Calculated properties

r2SCAN+rVV10 gives the cubic Pt(111)/rhombohedral MgPSe3(0001) interface a shortest interatomic distance across the interface of 2.32 Å and an interface dipole potential of 0.581 eV.

r2SCAN+rVV10 gives Pm-3m TiRu(111) on Cm AlGa3N4(010) [wurtzite (11-20)] a shortest interatomic distance across the interface of 1.90 Å and an interface dipole potential of -0.878 eV.

r2SCAN+rVV10 predicts that the cubic MgCu2(100)/rhombohedral AlF3(01-12) interface has a shortest interatomic distance across the interface of 1.96 Å and an interface dipole potential of -2.12 eV.

r2SCAN+rVV10 gives Fm-3m BaSe(100) on P3221 SiO2(10-11), fit 2 a shortest interatomic distance across the interface of 2.27 Å.

r2SCAN+rVV10 gives Pm-3m NdCd(100) on Pbcn Rh2O3(100) a shortest interatomic distance across the interface of 2.21 Å and an interface dipole potential of -1.32 eV.

r2SCAN+rVV10 gives the cubic SrTl(100)/tetragonal BaWO4(001) interface a shortest interatomic distance across the interface of 2.42 Å and an interface dipole potential of -0.733 eV.

r2SCAN+rVV10 gives the orthorhombic BaTiO3(100)/cubic Si(100) interface a shortest interatomic distance across the interface of 1.68 Å.

r2SCAN+rVV10 gives Fm-3m Ir(110) on Fddd Sc2S3(001) a shortest interatomic distance across the interface of 2.37 Å and an interface dipole potential of 0.938 eV.

r2SCAN+rVV10 gives the hexagonal La(0001)/rhombohedral MoS2(0001) interface a shortest interatomic distance across the interface of 2.89 Å and an interface dipole potential of -1.43 eV.

r2SCAN+rVV10 gives the cubic Ac(100)/rhombohedral Ba3P2O8(0001) interface a shortest interatomic distance across the interface of 2.88 Å and an interface dipole potential of 2.63 eV.

r2SCAN+rVV10 predicts that the rhombohedral NaInS2(10-14)/cubic Cu3VSe4(100) interface has a shortest interatomic distance across the interface of 2.16 Å.

r2SCAN+rVV10 predicts that the hexagonal Ru(0001)/cubic MgSe(100) interface, fit 2 has a shortest interatomic distance across the interface of 2.65 Å and an interface dipole potential of 1.94 eV.

r2SCAN+rVV10 predicts that the cubic Cu(100)/tetragonal ZnSnAs2(100) interface has a shortest interatomic distance across the interface of 2.40 Å and an interface dipole potential of 0.404 eV.

r2SCAN+rVV10 gives the cubic TiRu(111)/orthorhombic Sb2S3(100) interface a shortest interatomic distance across the interface of 2.30 Å and an interface dipole potential of -0.713 eV.

r2SCAN+rVV10 gives the trigonal IrGe4(0001)/hexagonal MoS2(0001) interface a shortest interatomic distance across the interface of 2.40 Å and an interface dipole potential of -0.134 eV.

r2SCAN+rVV10 gives the cubic Al(111)/trigonal BaMg2Sb2(0001) interface, fit 3 a shortest interatomic distance across the interface of 2.78 Å and an interface dipole potential of 0.498 eV.

r2SCAN+rVV10 gives the cubic VFeSb(100)/cubic NiO(100) interface a shortest interatomic distance across the interface of 1.86 Å.

r2SCAN+rVV10 predicts that the tetragonal Sn(110)/hexagonal CaAgAs(10-10) interface has a shortest interatomic distance across the interface of 2.77 Å and an interface dipole potential of 0.816 eV.

r2SCAN+rVV10 predicts that P63/mmc C(0001) on C2/m Ga2O3(100) has a shortest interatomic distance across the interface of 3.14 Å and an interface dipole potential of -0.239 eV.

r2SCAN+rVV10 gives the cubic CoSi2(111)/rhombohedral MgAl2Se4(0001) interface, fit 2 a shortest interatomic distance across the interface of 3.56 Å and an interface dipole potential of 0.390 eV.

r2SCAN+rVV10 gives the cubic TiN(100)/orthorhombic OsP2(010) interface, fit 2 a shortest interatomic distance across the interface of 2.55 Å and an interface dipole potential of -2.08 eV.

r2SCAN+rVV10 predicts that the hexagonal AlB2(0001)/rhombohedral InSe(0001) interface has a shortest interatomic distance across the interface of 3.31 Å.

r2SCAN+rVV10 predicts that the cubic Co2MnSn(111)/GaSe(0001) [P63/mmc] interface has a shortest interatomic distance across the interface of 2.37 Å and an interface dipole potential of 0.0491 eV.

r2SCAN+rVV10 predicts that the tetragonal Pd4Se(001)/tetragonal MgGeAs2(001) interface has a shortest interatomic distance across the interface of 2.38 Å and an interface dipole potential of 0.194 eV.